Simulation summary

compound & symmetry & system & functional & remark & step-step interaction coefficient A (energy per unit length A/w², terrace width w) [meV Å] \\
\hline
TiN & Fm-3m & B step (close-packed, with a triangular microfacet) on the Ti-ended (111) surface, unreconstructed, one layer high & r²SCAN+rVV10 on rescaled PBEsol geometries & not checked against measurements; run without spin, though a magnetic state lies lower; the unreconstructed terrace may be unstable against steps; fitted to a few narrow terraces & 1519 \\